Simulation summary

We ran DFT-r2SCAN on Cd1 F10 Hg4 in I4/m and found that its energy separation between the two highest valence bands is 0.00 eV. We ran DFT-r2SCAN on aragonite-type neodymium borate and found that its energy separation between the two highest valence bands is 0.00 eV. We ran DFT-r2SCAN on Mg1 O6 Se2 Tl2 in R3̄m and found that its energy separation between the two highest valence bands is 0.47 eV. We ran r2SCAN+rVV10 on C₉H₁₂N₂O₄ in Cc and found that its energy separation between the two highest valence bands is 0.00 eV. We ran r2SCAN+rVV10 on Ag2 Hf1 Te3 in C2/m and found that its energy separation between the two highest valence bands is 0.02 eV. When C₁₃H₁₃BrN₂O₂ in P2₁ is calculated with r2SCAN+rVV10, the energy separation between the two highest valence bands is 0.14 eV. When O5 Pt1 Sr1 Y2 in P4/mbm is calculated with DFT-r2SCAN, the energy separation between the two highest valence bands is 0.00 eV. We ran r2SCAN+rVV10 on CsInPo2 in I4/mcm and found that its energy separation between the two highest valence bands is 0.00 eV. We ran DFT-r2SCAN on anatase-type tantalum oxide nitride and found that its energy separation between the two highest valence bands is 0.00 eV. We ran r2SCAN+rVV10 on As4 Si1 Te7 in P3̄m1 and found that its energy separation between the two highest valence bands is 0.36 eV. We ran r2SCAN+rVV10 on C₁₀H₄Br₂N₄S₄ in P2₁/c and found that its energy separation between the two highest valence bands is 0.00 eV. We ran DFT-r2SCAN on Ba2Ti6O11N2 in Cm and found that its energy separation between the two highest valence bands is 0.30 eV. We ran DFT-r2SCAN on C2 Dy1 K1 O6 in C2/c and found that its energy separation between the two highest valence bands is 0.37 eV. We ran r2SCAN+rVV10 on Ba1 Cu1 S1 Sc1 Te2 in Cmcm and found that its energy separation between the two highest valence bands is 0.10 eV. When Ge1 Na2 O5 Zr1 in P2₁/c is calculated with DFT-r2SCAN, the energy separation between the two highest valence bands is 0.00 eV. When AcSiS3 in P21/c is calculated with r2SCAN+rVV10, the energy separation between the two highest valence bands is 0.20 eV. When TlAgSe in Pnma is calculated with DFT-r2SCAN, the energy separation between the two highest valence bands is 0.05 eV. When Li2 P2 Ra1 in I4/mmm is calculated with DFT-r2SCAN, the energy separation between the two highest valence bands is 0.00 eV. When O4 Po1 Sr2 in Pbam is calculated with DFT-r2SCAN, the energy separation between the two highest valence bands is 0.16 eV. When Br5 Cd1 Li1 Na2 in Cmc2₁ is calculated with r2SCAN+rVV10, the energy separation between the two highest valence bands is 0.00 eV. We ran r2SCAN+rVV10 on H6 K2 O6 Pt1 in P3̄ and found that its energy separation between the two highest valence bands is 0.15 eV. We ran r2SCAN+rVV10 on RbPrSe4 in P4/nbm and found that its energy separation between the two highest valence bands is 0.66 eV. When C₂₀H₁₆N₂O₂ in P1̄ is calculated with r2SCAN+rVV10, the energy separation between the two highest valence bands is 0.24 eV. We ran DFT-r2SCAN on ThZnAsN in R-3m and found that its energy separation between the two highest valence bands is 0.00 eV.